Simulation summary

polar orthorhombic HfO2 (#29), Ti_Hf-H_i complex, charge +1, C1 symmetry, local vibrational mode: the highest of 3, mainly a stretch of O-H by PBEsol at r2SCAN's lattice (remark: rough, as the stretch pulls hard on its neighbours) -> harmonic vibrational wavenumber 3223 cm^-1
the reaction Cu(P(CH3)3)(Cp)* → Cu(cyclo[CCHCHCHCH])(P(CH3)3)* + H* on Al-terminated θ-CuAl2(001) precovered with 6.6 CH3 per nm², 1.83 nm² cell by harmonic transition-state theory on rev-vdW-DF2 (remark: this method missed its lab check on clean surfaces' barriers; the surface itself rearranges; the layer rearranges into a higher form than its reference, and a lower one may exist; may be too fast, as any rise to the separated fragments isn't counted) -> log10 of the forward rate constant in s⁻¹ at 200 °C 1.9, log10 of the forward rate constant in s⁻¹ at 300 °C 3.6, log10 of the forward rate constant in s⁻¹ at 400 °C 4.8